Task: estimate the r²SCAN result for W solute in Mo<sub>3</sub>Si (Pm-3n) (rich limits set by the pure elements or spontaneous vacancies, ignoring other compounds) (remark: this method missed its lab check; this route is in doubt).
Answer: activation energy for Mo-vacancy-mediated diffusion at equilibrium under Mo-rich conditions, referenced to the most stable site 5.48 eV and equilibrium activation energy Q for diffusion via Mo vacancies in the Si-rich limit, measured from its lowest-energy site 5.04 eV